Relaxed structures from a DFT study of the aqueous cleavage of the Si-H bond of Si(OH)3-H by HF2⁻ with NH4⁺; 3 further explicit waters, its parts already together

They can include metastable forms and fragments. Learned potentials proposed many of the starting structures.

The reactants' complex (2 F, 15 H, 1 N, 6 O and 1 Si atoms, singlet), relaxed in B3LYP-D4 in a continuum of water:
25
pbc="F F F"
O 0.901 0.577 -2.448
Si -0.193 1.579 -1.75
O 0.291 1.994 -0.232
O -1.696 0.929 -1.686
H -0.29 2.787 -2.583
F 0.995 -1.878 -1.395
F 1.791 -1.606 0.733
N -0.823 -1.137 1.76
O -1.652 -1.693 -0.923
O -1.326 1.628 1.944
O 2.508 0.999 0.834
H 0.993 -0.343 -2.098
H 1.163 1.653 0.121
H -1.783 -0.017 -1.406
H 0.189 -1.29 1.598
H -1.136 -1.694 2.561
H -1.008 -0.12 1.933
H -1.324 -1.432 0.899
H 1.42 -1.758 -0.309
H -0.737 -1.934 -1.197
H -2.24 -2.349 -1.327
H -0.923 2.09 2.694
H -0.762 1.858 1.165
H 3.305 1.127 0.297
H 2.338 0.03 0.815

The products' complex (2 F, 15 H, 1 N, 6 O and 1 Si atoms, singlet), relaxed in B3LYP-D4 in a continuum of water:
25
pbc="F F F"
O 1.606 -0.072 0.415
Si 1.055 -1.109 1.546
O 0.583 -2.489 0.847
O -0.048 -0.419 2.519
H 1.735 -2.528 -1.915
F 2.279 -1.513 2.514
F -1.496 -2.097 -0.534
N -0.286 -0.177 -1.891
O 1.052 2.566 0.755
O -2.274 -0.13 1.074
O -1.391 2.041 -0.455
H 1.48 0.898 0.569
H -0.253 -2.423 0.275
H 2.027 -2.616 -2.612
H -2.106 -0.884 0.453
H -0.757 0.701 -1.601
H 0.659 -0.174 -1.484
H -0.237 -0.243 -2.911
H -0.815 -0.996 -1.476
H 1.02 2.859 1.681
H 1.648 3.191 0.312
H -2.077 0.675 0.545
H -0.935 -0.257 2.081
H -0.569 2.364 -0.018
H -1.899 2.832 -0.691

An intermediate (2 F, 15 H, 1 N, 6 O and 1 Si atoms, singlet), relaxed in B3LYP-D4 in a continuum of water:
25
pbc="F F F"
O -0.067 -0.885 1.814
Si 0.571 0.672 1.795
O -1.097 1.3 1.939
O 0.792 1.501 0.343
H 0.999 1.332 3.046
F 2.205 -0.017 1.63
F -2.989 0.821 0.56
N -0.087 -1.131 -1.957
O 2.456 -1.497 -0.677
O -0.709 1.659 -1.932
O -2.009 -1.736 0.05
H 0.61 -1.577 1.768
H -1.129 2.248 2.137
H 1.675 1.388 -0.039
H -2.15 1.03 1.15
H -0.141 -1.654 -2.836
H 0.856 -1.258 -1.528
H -0.821 -1.465 -1.292
H -0.218 1.709 -1.076
H 2.465 -0.974 0.153
H 3.204 -1.161 -1.193
H -0.245 2.27 -2.524
H -0.259 -0.118 -2.132
H -2.569 -0.935 0.055
H -1.342 -1.522 0.744
